Calculated properties

We ran optB86b-vdW on the (110) tetragonal InNb₃ surface (P4/mmm, tetragonal) (film thickness 4.8 Å) (remark: doubtful: it includes the strain energy of another functional's geometry) and found that its E_surf is 1.93 J/m^2. When the neutral Y_{Ag} defect in monoclinic SnAgYTe₃ (P2₁/m, monoclinic) (24-site supercell, all Δμ = 0 relative to the elemental phases) is calculated with DFT-r2SCAN, the energy of formation is -1.15 eV. When the (10-10) surface of Ti3W3Al2 (R32) (10.2 Å film) is calculated with r2SCAN+SOC, the electron work function is 4.01 eV. When a neutral Rh vacancy (site 2 of 3) in Y4Rh3Pt (P4/mmm) (32-atom cell, from the pure elements) is calculated with DFT-HSE06 (remark: doubtful: it includes the strain energy of another functional's geometry), the energy of formation is 1.56 eV. We ran DFT-HSE06 on monoclinic ordered Hf₀.₅Zr₀.₅WC₂ (C2/m, monoclinic) and found that its computed Eg is 0.00 eV. We ran DFT-r2SCAN on the (010) surface of Ni3Cu2Ga (Cmmm) (10.9 Å film) and found that its computed Eg is 0.00 eV. We ran DFT-r2SCAN on the (110) NaCl-type NpTe surface (film thickness 8.6 Å) and found that its electron work function is 3.23 eV. When the (100) tetragonal NiCaPN surface (P4/nmm, tetragonal) (film thickness 10.9 Å) is calculated with HSEsol, the electron work function is 3.28 eV.